First-principles data

| Crystal | System | Functional | Ionisation energy [eV] | measured |
|---|---|---|---|---|
| zinc blende gallium arsenide | (110) surface plane, 6.0 Å film | DFT-HSE06 | 5.39 | ionisation energy 5.4 eV (single crystal, (110) face, cleaved surface, photoelectric yield spectra) |